According to GGA-PBEsol, the point defect Mo_Ti in orthorhombic TiTaSi4 (F222, No. 22) (1-in-6 replacement) has a substitutional energy of 0.76 eV.